SrLaO2At (P21/m) was studied in r2SCAN+rVV10 shifted to the HSE06 gap, where its RI (long-wavelength limit) equals 2.01, its ε_inf equals 4.05, its n at 589 nm equals 2.07, its birefringence in the long-wavelength limit equals 0.074, its Δn at 589 nm equals 0.085 and its Abbe number equals 23. Ba2Ca2P2S (I4/mmm) was studied in r2SCAN+rVV10 shifted to the HSE06 gap, where its RI (long-wavelength limit) equals 2.75, its ε_inf equals 7.58, its n at 589 nm equals 3.22, its birefringence in the long-wavelength limit equals 0.167, its Δn at 589 nm equals 0.078 and its energy at which direct absorption first reaches 1 per micrometre equals 1.21 eV. Within r2SCAN shifted to the HSE06 gap, johachidolite CaAlB3O7 is found to have a RI (long-wavelength limit) of 1.69, an ε_inf of 2.87, a n at 589 nm of 1.70, a birefringence in the long-wavelength limit of 0.002, a Δn at 589 nm of 0.001 and an Abbe number of 95. When CaAlB3O7 (Cmme) is measured, the refractive index is 1.717 (johachidolite, at 589 nm, single value). Within r2SCAN+rVV10 shifted to the HSE06 gap, Re2O4Cl5 (#2) is found to have a RI (long-wavelength limit) of 2.05, an ε_inf of 4.20, a n at 589 nm of 2.18, a birefringence in the long-wavelength limit of 0.127, a Δn at 589 nm of 0.236 and an energy at which direct absorption first reaches 1 per micrometre of 2.29 eV.